First-principles data

We ran r2SCAN+rVV10 on one Mg atom on free-standing monolayer 1H-MoSe2 with two Se vacancies, one in each face and as close as they can be (at the transition state for passing through) and found that its deformation energy of the sheet is 3.57 eV.

We ran r2SCAN+rVV10 on single Al atom on suspended h-BN monolayer with a tetravacancy centred on one N whose 6 edge atoms are substituted by O (at the transition state for passing through) and found that its deformation energy of the sheet is 0.06 eV.

We ran rev-vdW-DF2 on isolated Sn atom on a suspended pristine 1H-TaS2 monolayer (at the transition state for passing through) and found that its deformation energy of the sheet is 5.92 eV.

We ran r2SCAN+rVV10 on isolated Ni atom on a suspended pristine 1H-MoS2 monolayer (at the transition state for passing through) and found that its deformation energy of the sheet is 3.21 eV.